{"formula": "baddeleyite-type TaNO", "case": "P(N) defect, 1 of 16 replaced", "xc": "CAM-B3LYP", "remark": "doubtful: the cell isn't fully relaxed", "calculated widest gap near the Fermi level [eV]": 5.143, "calculated gap between filled and empty levels [eV]": 5.143, "expt.": "undoped TaNO (P21/c): band gap = 2.5 eV (approximate value)"}